First-principles data

zinc-blende ZnS
functional: DFT-PBE
density ρ: 4.01 g/cm^3
energy above the lowest-energy combination of other phases: -543 meV/atom
cohesive energy of the solid: 2.91 eV/atom
observed: density = 4 g/cm³ (sphalerite, specific gravity), cohesive energy = 609 kJ/mol, or 3.16 eV per atom (zinc blende)

BBi3N in P2
functional: DFT-r2SCAN
density ρ: 8.29 g/cm^3
energy above the lowest-energy combination of other phases: 34 meV/atom
cohesive energy of the solid: 4.08 eV/atom
total DOS at the Fermi energy: 0.051 per eV per atom

BaNi3P in I4mm
functional: r2SCAN+rVV10
density ρ: 7.15 g/cm^3
energy above the lowest-energy combination of other phases: 300 meV/atom
cohesive energy of the solid: 4.42 eV/atom
total DOS at the Fermi energy: 0.62 per eV per atom

Li2CuSb in #216
functional: DFT-r2SCAN
density ρ: 5.30 g/cm^3
cohesive energy of the solid: 2.87 eV/atom

Li2(HF)2(HF2)2·H2O in C2
functional: r2SCAN+rVV10
density ρ: 1.66 g/cm^3
energy above the lowest-energy combination of other phases: 70 meV/atom
cohesive energy of the solid: 3.63 eV/atom

Sc2CH2 in #164
functional: r2SCAN+rVV10
density ρ: 3.22 g/cm^3
energy above the lowest-energy combination of other phases: -35 meV/atom
cohesive energy of the solid: 4.93 eV/atom
total DOS at the Fermi energy: 0.11 per eV per atom

P in I-43d
functional: DFT-PBE
density ρ: 3.03 g/cm^3
energy above the lowest-energy combination of other phases: 484 meV/atom
cohesive energy of the solid: 3.03 eV/atom
total DOS at the Fermi energy: 0.60 per eV per atom
observed: P (cubic): density = 1.83 g/cm³; P (white, I-43m): cohesive energy = 75.18 kcal/mol (enthalpy of atomisation at 298.15 K)

Sb2SeS2 in Cm
functional: r2SCAN+rVV10
density ρ: 4.37 g/cm^3
energy above the lowest-energy combination of other phases: 79 meV/atom
cohesive energy of the solid: 3.12 eV/atom

WBe4C3 in P63/mmc
functional: r2SCAN+rVV10
density ρ: 7.06 g/cm^3
energy above the lowest-energy combination of other phases: 21 meV/atom
cohesive energy of the solid: 6.14 eV/atom

MnAlSi in #107
functional: DFT-r2SCAN
density ρ: 5.13 g/cm^3
cohesive energy of the solid: 4.12 eV/atom

PdHfSe2 in #164
functional: r2SCAN+rVV10
density ρ: 9.45 g/cm^3
cohesive energy of the solid: 5.12 eV/atom
total DOS at the Fermi energy: 0.165 per eV per atom

KZn4SbP2 in #166
functional: DFT-PBE
density ρ: 4.42 g/cm^3
energy above the lowest-energy combination of other phases: 27 meV/atom
cohesive energy of the solid: 2.13 eV/atom
total DOS at the Fermi energy: 0.146 per eV per atom

Bi2ZnTe4 in #156
functional: r2SCAN+rVV10
density ρ: 7.10 g/cm^3
cohesive energy of the solid: 2.69 eV/atom

MgPt2WO8 in #12, no spin
functional: DFT-r2SCAN
density ρ: 8.88 g/cm^3
cohesive energy of the solid: 5.04 eV/atom

Rb2NaTaS4 in #121
functional: r2SCAN+rVV10
density ρ: 3.71 g/cm^3
cohesive energy of the solid: 4.34 eV/atom

Nb5Bi4 in #87
functional: DFT-r2SCAN
density ρ: 10.46 g/cm^3
cohesive energy of the solid: 4.63 eV/atom
total DOS at the Fermi energy: 0.49 per eV per atom